Simulation summary

compound  symmetry  functional  PBE average altermagnetic splitting [eV]  maximal altermagnetic spin-splitting energy at the GGA-PBE level [eV]  maximum site-resolved magnetic moment calculated with PBE [μ_B]
RbMn2ScTe4  Cmme  PBE, unrelaxed  0.074  0.37  4.05
VOBrF  P4mm  PBE, unrelaxed  0.043  0.13  0.67
CrVBr4  C2/c  PBE, unrelaxed  0.027  0.13  3.48